DFT results

Crystal  Symmetry  Case  Method  Remark  Result
Fe2Pt3PdNi2  Pmm2  -  EAM (force field)  -  compression modulus 204 GPa
niobium sulfide Nb₂S₅  I4/mmm, No. 139  -  r2SCAN  -  mean atomic volume 34.2 Å^3/atom
TaAs2  I4/mmm  -  PBE  -  mean atomic volume 17.0 Å^3/atom
beta-chromium arsenate  -  -  r2SCAN  -  maximum local spin moment 2.890 μB
ZrTi3O8  C222  +1.6% biaxial strain in the (010) plane  PBE  doubtful  hole effective mass (harmonic mean over directions) 2.361 m_0
molybdenum rhenium sulfide Mo₃ReS₈  P6̄m2, No. 187  -  PBEsol+D3(BJ)-ATM  -  E_f -0.93 eV/atom
Cd₂MnSeTe₂  Imm2, No. 44  -3% biaxial strain in the (001) plane  MACE-MPA-0 (machine-learned potential)  -  elastic strain energy 7.556 meV atom⁻¹; average in-plane normal stress (+ tensile, − compressive) -1.222 GPa
HfTa2Nb2N5  I4mm  -  SCAN  -  DOS near E_F (about ±0.2 eV) 0.333 states/eV per atom